Simulation summary

When Ga₂PAs (#156) (+1% biaxial strain in (0001), no Poisson relaxation) is calculated with r2SCANh, the calculated minimum direct band gap is 1.641 eV. As measured, GaP0.5As0.5 (alloy, F-43m) has a smallest direct gap of 2.04 eV (polycrystal, 1e+17 carriers per cm³, 300 K, electroreflectance).
We ran r2SCAN50 on Ca₄AsTe₂Cl (#139) (in the Ca₄SbTe₂Cl lattice) and found that its calculated minimum direct band gap is 4.642 eV.
We ran r²SCAN on AuCaSrP (#216) and found that its calculated minimum direct band gap is 1.059 eV.
When Mg2Cd3S3Te2 (R3m) (+0.8% uniaxial strain along [11-20]) is calculated with HSE, the calculated minimum direct band gap is 1.020 eV, the E(ε) − E(0) is 0.270 meV/atom and the σ (uniaxial, tension positive) is 0.382 GPa.
We ran r²SCAN on magnesium ditelluride (MgTe₂) (#58) and found that its calculated minimum direct band gap is 1.062 eV.
When ZnMg₄O₅ (#166) (under 6 GPa pressure) is calculated with DD-PBE0, the calculated minimum direct band gap is 6.770 eV.
When AlGa₂PAs₂ (#156) (-0.75% biaxial strain parallel to (0001)) is calculated with evGW0@r2SCAN, the calculated minimum direct band gap is 2.319 eV.
When Ca₂SiF₈ (#12) (in the Sr₂SiF₈ lattice) is calculated with DD-PBE0, the calculated minimum direct band gap is 12.63 eV.